a dielectric-dependent hybrid+SOC predicts that the Ca0.5Pb0.5TiO3/KTa0.5Nb0.5O3 heterojunction grown on KTa0.5Nb0.5O3(001) has a valence-band edge of the first layer above that of the second layer of 1.257 eV, a calculated energy gap of the first layer of 2.355 eV and a calculated energy gap of the second layer of 3.288 eV. r2SCAN+rVV10 with HSE06 band edges predicts that Pbcn Mo2C(010) on P63/mmc Na3Sb(10-10) (remark: this method failed a lab check: a barrier's change between two metals on one substrate) has a Schottky barrier to the conduction band of -0.40 eV and a Schottky barrier to the valence band of 1.29 eV. r2SCAN+rVV10 predicts that Al(001) bonded to LiYF4(112) (scheelite type) has an interface spacing of 2.27 Å. r2SCAN+rVV10 with HSE06 band edges gives cubic ZnCr2O4(100) with a tetragonal BaTiO3(100) overlayer a valence-band edge of the film above that of the substrate of 0.42 eV and a conduction-band edge of the film above that of the substrate of -0.55 eV. r2SCAN+rVV10 gives Pmmn Cu3Al(021) on Fm-3m NdSe(100) a work of separation of 1.94 J/m2, a shortest distance across the interface of 2.71 Å and a contact potential difference Φ(film) − Φ(substrate) of 2.24 eV. r2SCAN+rVV10 with HSE06 band edges predicts that tetragonal YSi2(001) on an orthorhombic YScO3(001) substrate (remark: this method failed a lab check: a barrier's change between two metals on one substrate) has a Schottky barrier to the conduction band of 2.38 eV and a Schottky barrier to the valence band of 3.92 eV. DFT-r2SCAN gives crystalline HfWN2 on amorphous HfO2 with 4.5 O/nm² between them (remark: a learned potential made the glass; this method failed its lab check) a metal gate effective work function of 4.322 eV. r2SCAN+rVV10 predicts that hexagonal Ta2AlC(0001) deposited on cubic BN(110) (remark: this method failed a lab check: work of separation) has a work of separation of 3.77 J/m2. r2SCAN+rVV10 with HSE06 band edges gives monoclinic Nb6C5(110) on a tetragonal Sr2ZnN2(001) substrate (remark: this method failed a lab check: a barrier's change between two metals on one substrate) a Schottky barrier to the conduction band of 0.15 eV and a Schottky barrier to the valence band of 1.47 eV. r2SCAN+rVV10 predicts that orthorhombic Zr3AlN(010) deposited on cubic ZnS(110) (remark: this method failed a lab check: work of separation) has a work of separation of 2.66 J/m2. r2SCAN+rVV10 gives R-3m As(0001) on R-3 YI3(0001) a shortest distance across the interface of 3.79 Å and an interface dipole of 0.14 eV. r2SCAN+rVV10 gives Cu3Au(111) bonded to MoB2(10−14) (rhombohedral MoB2 type) a work of separation of 2.88 J/m2, a work of adhesion W_ad (at most 2γ_metal) of 2.88 J/m2, a contact angle of 40 degrees and an interface spacing of 1.90 Å.